Calculated properties

hydroxylated (101) surface of α-cristobalite SiO2, 4.9 OH nm⁻², all single silanols, reaction O-Hf(NEtMe)3* + H2Se → O-Hf(NEtMe)2(SeH)* + HNEtMe (co-reactant's ligand exchange; following O-H* + Hf(NEtMe)4 → O-Hf(NEtMe)3* + HNEtMe; the grafted Hf is bonded to one O and one OH of the surface), 1.63 nm² surface cell by rev-vdW-DF2//r2SCAN+rVV10 (remark: not checked against measurements; includes a rearrangement after desorption; other bonds change too) → desorption energy of the gas-phase product -0.59 eV